First-principles data

iodine (I) (I4/mmm) (at 2 GPa) was studied in GW (G0W0@PBEsol), where its computed band gap equals 0.0 eV. As measured, I (phase not stated) at ambient pressure has a band gap of 1.3 eV (approximate).
Within PBEsol, lutetium niobate (LuNbO4) (I4_1/amd) is found to have an extinction coefficient at 193 nm of 1.351.